Compound; Space group; Method; Formation energy [eV atom⁻¹]
ReSSe; P63mc; optB88-vdW; -0.26
Cu2InGaO4; P2/m; MACE-MPA-0+D3(BJ) (machine-learned potential); -1.35
ZnCdC2O6; R-3; MACE-MPA-0 (machine-learned potential); -1.55
RuPdNi2Ge4; Pm, #6; DFT (LDA); -0.37